Calculated properties

Formula, System, Method, Remark, net Ir growth per cycle at 100 °C [atoms/nm²]
iridium thermal ALD on the Ir(100) surface by alternating IrF6 and Si2H6 pulses, "doses: 10 Pa for 2 s then 100 Pa for 10 s, with 5 s purges", a mean-field microkinetic model on optB88-vdW//rev-vdW-DF2 (worse than guessing on published processes), "this model missed its lab check; some by-products' volatility is assumed; no growth of Ir, with solid Ir4Si5 favoured; that may be false, as this functional puts deposition too far uphill", 0.00